| formula | case | method | remark | log10 of the rate of crossing the barrier in s⁻¹ (from the gas at 1 Torr, per free site, 400 °C) | log10 of the rate of crossing the barrier in s⁻¹ (from the gas at 1 Torr, per free site, 600 °C) | log10 of the rate of crossing the barrier in s⁻¹ (from the gas at 1 Torr, per free site, 800 °C) | log10 of the rate of crossing the barrier in s⁻¹ (from the gas at 1 Torr, per free site, 1000 °C) | log10 of the rate constant of crossing the barrier in s⁻¹ (from the adsorbed state, 400 °C) | log10 of the rate constant of crossing the barrier in s⁻¹ (from the adsorbed state, 600 °C) |
|---|---|---|---|---|---|---|---|---|---|
| hydrogen-terminated Si(110) surface | reaction GeH3SiH3(g) + H* → SiH3* + GeH4(g) (exchange with a surface group; the molecule's Si atom gives one of its own H atoms to the leaving group, and takes the surface's) at a surface Si atom, simulation box cross-sectional area: 1.25 nm2 | transition-state theory on HSE06-D3(BJ)//r2SCAN+rVV10 with a ωB97M-V cluster correction | not checked against measurements | -10.3 | -7.3 | -5.3 | -4.0 | -2.2 | 1.1 |